- rhombohedral RhPt2Al4 in R-3m: r²SCAN Re(ε) at 633 nm -1.2, imaginary dielectric function ε2(633 nm) 24
- monoclinic Ni2CoSe6 in C2/m: r2SCAN+rVV10 Re(ε) at 633 nm 1.0, imaginary dielectric function ε2(633 nm) 18
- cubic ZrCoCuIn in F-43m: r²SCAN Re(ε) at 633 nm 4.2, imaginary dielectric function ε2(633 nm) 16
- tetragonal TiAu4Zn5 in P4/mmm: r²SCAN Re(ε) at 633 nm -9.7, imaginary dielectric function ε2(633 nm) 18
- tetragonal Y2CuZn4Al3 in P-4m2: r²SCAN Re(ε) at 633 nm -0.10, imaginary dielectric function ε2(633 nm) 16
- cubic Ni7Sn in Fm-3m: r²SCAN Re(ε) at 633 nm -8.1, imaginary dielectric function ε2(633 nm) 19
- CsYbSe2 in P63/mmc: r2SCAN+rVV10 Re(ε) at 633 nm 4.1, imaginary dielectric function ε2(633 nm) 0.61
- LaNiGeSi in Cmcm: r²SCAN Re(ε) at 633 nm 2.5, imaginary dielectric function ε2(633 nm) 18
- tetragonal TiZnAl6 in P4/mmm: r²SCAN Re(ε) at 633 nm -11, imaginary dielectric function ε2(633 nm) 41
- orthorhombic CaNi5In7 in Imm2: r²SCAN Re(ε) at 633 nm 1.1, imaginary dielectric function ε2(633 nm) 16
- cubic NpIn3 in Pm-3m: r²SCAN Re(ε) at 633 nm -12, imaginary dielectric function ε2(633 nm) 29
- hexagonal Zr9W4Ni in P6_3/mmc: r²SCAN Re(ε) at 633 nm -3.2, imaginary dielectric function ε2(633 nm) 24